[optB88-vdW on rev-vdW-DF2 geometries] bare Ta(110) surface, ordered monolayer of the phosphonic acid C10H6F17O3P (R-PO(OH)2 → RPO3* + H2, R = 1H,1H,2H,2H-perfluorodecyl), grafting density 2.61 molecules/nm², 1 per simulation cell (remark: not checked against measurements; noisy by about 0.05 eV): surface work function prior to functionalisation = 4.99 eV
[optB88-vdW on rev-vdW-DF2 geometries] bare Rh(111) surface, ordered monolayer of the alkyne C14H26 (R-C≡CH → RCC* + ½ H2, R = dodecyl), grafting density 4.02 molecules/nm², 1 per simulation cell (remark: not checked against measurements; noisy by about 0.05 eV): surface work function prior to functionalisation = 5.46 eV
[r2SCAN+rVV10 on rev-vdW-DF2 geometries] bare Al(111), ordered monolayer of the carboxylic acid C13H10O2 (R-COOH → RCOO* + ½ H2, R = biphenyl-4-yl), 4.15 molecules per nm², 2 per cell (remark: not checked against measurements): surface work function prior to functionalisation = 4.17 eV
[optB88-vdW on rev-vdW-DF2 geometries] unfunctionalized NiAl(110), ordered monolayer of the thiol C12H23F3S (R-SH → RS* + ½ H2, R = 12,12,12-trifluorododecyl), grafting density 4.33 molecules/nm², 1 per simulation cell (remark: not checked against measurements; noisy by about 0.05 eV): surface work function prior to functionalisation = 4.92 eV
[r2SCAN+rVV10 on rev-vdW-DF2 geometries] bare Ti(0001) surface, ordered monolayer of the amine C18H39N (R-NH2 → RNH2*, R = octadecyl), grafting density 5.39 molecules/nm², 2 per simulation cell (remark: not checked against measurements; r2SCAN+rVV10's magnetism here may be an artefact): surface work function prior to functionalisation = 4.62 eV
[optB88-vdW on rev-vdW-DF2 geometries] bare RuAl(110), ordered monolayer of the amine C8H19N (R-NH2 → RNH2*, R = octyl), 3.99 molecules per nm², 1 per cell (remark: not checked against measurements; r2SCAN+rVV10's magnetism here may be an artefact; noisy by about 0.05 eV): surface work function prior to functionalisation = 4.92 eV
[optB88-vdW on rev-vdW-DF2 geometries] theta-TaN(0001) terminated by Ta, ordered monolayer of the carboxylic acid C19H38O2 (R-COOH → RCOO* + ½ H2, R = octadecyl), grafting density 3.84 molecules/nm², 2 per simulation cell (remark: not checked against measurements; noisy by about 0.05 eV): surface work function prior to functionalisation = 5.26 eV
[optB88-vdW on rev-vdW-DF2 geometries] bare Pt(111) surface, ordered monolayer of the carboxylic acid C12H24O3 (R-COOH → RCOO* + ½ H2, R = 11-hydroxyundecyl), grafting density 4.28 molecules/nm², 2 per simulation cell (remark: not checked against measurements; noisy by about 0.05 eV): surface work function prior to functionalisation = 5.99 eV